First-principles data

PBEsol gives the (001) surface of Hf3C2O (C2/m) a surface energy σ of 2.13 J/m^2.